Computed values

CrZn5 in Cmmm by r2SCAN, Reuss's bound at 300 K → r2SCAN Reuss-averaged bulk modulus at 300 K 85.1 GPa
HfNb2Mo in Immm by r²SCAN → modulus of rigidity 57 GPa, elastic modulus (E) 154 GPa
YCu6O8I in Fm-3m by r²SCAN → modulus of rigidity 57 GPa, elastic modulus (E) 153 GPa
LiBeAs in P4/nmm by r2SCANh → computed minimum direct energy gap 2.18 eV, computed E_g (with SOC) 1.72 eV, mass per unit volume 3.49 g/cm3, energy relative to competing phases -116 meV atom⁻¹ [expt.: density 3.41 g/cm³ (ZrSiS type, single crystal)]
pyrite-type MgTe2 in Pa-3 by r²SCAN → E_form -0.71 eV per atom
CaPbTe2 in R-3m by r2SCAN+rVV10 → mass per unit volume 6.26 g/cm3, energy relative to competing phases 25 meV atom⁻¹, cohesive energy E_c 3.76 eV per atom
ordered Sn0.25Si0.75 in P-4m2 by r²SCAN → E_form 0.13 eV per atom
Al6MoO12 in R-3 by r2SCAN, at 300 K with vibrations → equilibrium volume at 300 K (r2SCAN + phonons) 9.14 Å³/atom
LuPt2Si2 (103) surface in I4/mmm by r²SCAN → surface energy 1.20 J m⁻²
YMg2In3 in P4/mmm, spin-orbit: if heavy by r²SCAN → logarithmic moment ω_log of the Eliashberg spectral function at the r2SCAN level, after any spin-orbit correction 11.5 meV, London magnetic penetration depth of the defect-free crystal (r2SCAN plus any SOC correction) 50 nm, clean-limit coherence length (r2SCAN, with any SOC correction) 4259 nm, r2SCAN λ⟨ω²⟩ with spin-orbit correction where applied 85 meV²
Sc2TiO5 in Cmc2_1, temperature: 300, mass of: Sc, mass: 138.9 by Boltzmann equation in r2SCAN, with Sc's mass set to 138.9 → wave-like tunneling fraction of the lattice thermal conductivity at 300 K from the Boltzmann transport equation in r2SCAN with the mass of one element altered 5.69 %, four-phonon scattering fraction for heat-carrying modes at 300 K from the Boltzmann transport equation with r2SCAN and an altered atomic mass for one element 6.1 %, mean free path above which phonons carry half of the heat at 300 K (Boltzmann transport equation, r²SCAN, altered mass for one element) 51.1 nm, κ_L along a at 300 K (BTE, r2SCAN, one element's mass modified) 8.72 W/mK, b-axis lattice thermal conductivity at 300 K (BTE, r2SCAN) with the atomic mass of one element changed 5.81 W/mK, r²SCAN Boltzmann transport lattice thermal conductivity κ_lat along c at 300 K with an artificial mass for one element 8.24 W/mK
Sr2GaTaO6 in I4/m by r²SCAN → net magnetization 0.00 μ_B/atom
SiSeS (031) surface in Ima2 by r2SCAN+rVV10 → surface energy 0.12 J m⁻²
HoMn2PN in Cmcm by r2SCAN, for the best-conducting or the mean polarisation (remark: above a zero of ε1 at 0.86 eV that is too damped to count) → energy of the lowest-lying plasmon mode for the most conducting or the mean polarization 18.11 eV
ilmenite-type TiSnO3 by AMSET without the carriers' screening of phonons (r2SCAN's bands fitted to HSE06's, with spin-orbit coupling) → polar optical phonon (POP) fraction of intrinsic hole scattering at 900 K 95 %, p-type power factor anisotropy at 900 K (AMSET, best-axis peak over worst-axis value at the same doping) 2.4, maximum p-type power factor along the best axis at 900 K from AMSET 3.8 μW/(cm K²), σ (p = 10¹⁹ cm⁻³, 900 K, AMSET) 20 S/cm, hole drift mobility μ computed using AMSET at a carrier density of 10¹⁹ cm⁻³ and 900 K 12 cm²/(V s)
YGaO3 in R-3 by Boltzmann equation in the hybrid HSE06 → κ_C/(κ_P + κ_C) at 300 K (phonon BTE, HSE06) 9.91 %, κ_L anisotropy (max/min) at 300 K from the HSE06 phonon BTE 1.04, smallest principal value of the lattice thermal conductivity tensor at 300 K (HSE06) 5.77 W/mK, average phonon broadening relative to mode frequency at 300 K from the BTE with the HSE06 hybrid functional 3.53 %, average lattice thermal conductivity at 300 K from the Boltzmann transport equation (HSE06) 5.86 W/mK